Formula	Space group	Method	Remark	Energy of mixing from LuScCu2O2Se2 and LuScCu2O2S2 in the P4mm structure [meV/atom]
Lu2Sc2Cu4O4SeS3	I4mm	HSE06	doubtful: it includes the strain energy of another functional's geometry	4.114